Simulation summary

hydroxylated α-cristobalite SiO$_{2}$(101) (single silanols, 4.9 OH/nm²), O atom (in CHFeO2; bonded to C and Fe; accepting an H bond from O; one of 2 alike) of the adsorbed product of the step O-Fe(C5H5)* + HCOOH → O-Fe(O2CH)* + CpH (earlier: FeCp2 binds at O-H and loses Cp as CpH), coverage 0.61 per nm²; HSE06 ΔSCF on r²SCAN+rVV10 geometries (remark: not checked against measurements; the product may have lower forms; less sure, as electrons probably drifted into a level that the hole pulls down); O 1s binding energy shift relative to O bonded to C in gas-phase HCOOH -0.86 eV
amorphous In-Ga-Zn oxide (In:Ga:Zn = 2:1:2), O atom (neighbours Zn at 2.05 Å (which has 4 O), In at 2.08 Å (4 O), In at 2.10 Å (6 O), In at 2.17 Å (5 O); 2.25 Å from the defect) at an O vacancy (charge +2; the missing O was bonded to 1 In and 3 Zn; nearest metals Zn at 1.9 Å, Zn at 2.4 Å, Zn at 2.4 Å, In at 2.6 Å and Zn at 3.1 Å); HSE06 ΔSCF on r²SCAN geometries (remark: not checked against measurements; a learned potential made the glass; without the cell's charged background, about 0.2 eV higher per unit of positive charge); oxygen 1s core-level binding energy minus its mean value in the film without defects 0.62 eV